DFT results

crystal	symmetry	system	functional	result
(001)-oriented AuO surface	C2/c	film 7.7 angstroms in thickness	HSE06 hybrid DFT	work function Φ 5.90 eV
Nb7C3N4	P-6m2	point defect B_C (site 2 of 2), B doping level: 11.1%	r2SCAN meta-GGA	electronic DOS in a window of about ±0.4 eV centered on the Fermi energy 0.479 states/eV per atom
(100)-oriented Cd5S4Se surface	I-4	film 4.6 angstroms in thickness	DFT (PBEsol)	electron affinity 4.64 eV
ZnHgS2	-	(100) surface slab, ca. 10 Å thick, in the ordered crystal's own setting, outermost S sites occupied by Se	HISS+SOC	calculated energy band gap 2.61 eV
(100)-oriented TlHF2 surface	I4/mcm	film 11.7 angstroms in thickness	r2SCAN meta-GGA	electron affinity 2.94 eV
(100)-oriented In8Ag surface	I4/mmm	film 14.7 angstroms in thickness	r2SCAN meta-GGA	calculated energy band gap 0.00 eV
(10-10)-oriented ZnCu2AuY4 surface	R-3m	film 7.1 angstroms in thickness	r2SCAN meta-GGA	electronic DOS in a window of about ±0.2 eV centered on the Fermi energy 0.843 states/eV per atom
Os2LaB2	Fddd	point defect La_Os^{0}, 30 atoms per supercell, pure elements as reference	r2SCAN meta-GGA	energy of formation 2.06 eV